DFT results

We ran PBE+D3 on anglesite (PbSO4) (space group Pnma) (remark: D3 may have made this false) and found that its electronic dielectric constant is 3.73.
When ilmenite nickel titanium oxide is calculated with PBEsol+U (remark: on the crystal relaxed again in that, with a U of 6.2 eV on Ni), the electronic dielectric constant is 5.96.
When NaCl-type lithium bromide is calculated with PBE+D3, the electronic dielectric constant is 3.54. In experiments on it, the electronic permittivity is 3.16 (square of refractive index).
We ran revPBE+D3 on antifluorite dimagnesium germanide and found that its electronic dielectric constant is 15.0. Experiment gives it an electronic permittivity of 13.9.
When gadolinium calcium oxoborate (space group Cm, #8) is calculated with revPBE+D3, the electronic dielectric constant is 3.23.
When rutile ZnF2 (space group P42/mnm) is calculated with r2SCAN+D3, the electronic dielectric constant is 2.42.
When KIO4 (space group I41/a) is calculated with revPBE+D3, the electronic dielectric constant is 2.68.
We ran BLYP on BaNd₂ZnO₅ (space group I4/mcm, #140) and found that its electronic dielectric constant is 4.64.